Simulation summary

Si2Tc2Zn (space group I4/mmm) | linear response in r²SCAN | electron-phonon coupling constant λ (r2SCAN): 0.45
AlCuLi2 (space group F-43m) | linear response in r²SCAN | electron-phonon coupling constant λ (r2SCAN): 0.37
PtTc3Zr4 (space group Im-3m) | linear response in r²SCAN | electron-phonon coupling constant λ (r2SCAN): 0.23
B4ScY (space group P6/mmm) | linear response in r²SCAN | electron-phonon coupling constant λ (r2SCAN): 0.37
skutterudite NiSb3 | linear response in r²SCAN | electron-phonon coupling constant λ (r2SCAN): 0.43
ReZn (space group P-6m2) | linear response in r²SCAN | electron-phonon coupling constant λ (r2SCAN): 0.77
AlTi2Zn (space group P4/mmm) | linear response in r²SCAN | electron-phonon coupling constant λ (r2SCAN): 0.39
Heusler Au2InY (space group Fm-3m) | linear response in r²SCAN | electron-phonon coupling constant λ (r2SCAN): 0.70